First-principles data

formula, system, functional, remark, ¹⁷O quadrupole coupling constant (C_Q) [MHz]
amorphous InGaZnO4 of low density (5.24 g/cm³), "O atom (bonded to 2 In and 1 Ga at 1.82 to 2.19 Å), defect-free, quenched sample 6", HSE06 on r2SCAN geometries, such values missed their lab check; a learned potential made the glass, 3.71